Simulation summary

BaPbAl4O8 (Pm) by r2SCAN → shear modulus 41 GPa, Young's modulus 107 GPa
MgTa₇O₁₂ (R3) by PBEsol → shear modulus 65 GPa, Young's modulus 170 GPa
PbRh2TiO6 (C2/m) by r2SCAN → shear modulus 40 GPa, Young's modulus 107 GPa
ordered Ba₀.₅Ca₀.₅Ga₂ (P6/mmm) by r2SCAN → shear modulus 33 GPa, Young's modulus 79 GPa
YTe₂ (P4/nmm) by r2SCAN → shear modulus 26 GPa, Young's modulus 69 GPa
Cu2In3Sn (Fmm2) by r2SCAN → shear modulus 35 GPa, Young's modulus 91 GPa
CuNi3O7 (P-1) by r2SCAN → shear modulus 58 GPa, Young's modulus 152 GPa
NaCu2 (Fd-3m) by r2SCAN → shear modulus 35 GPa, Young's modulus 89 GPa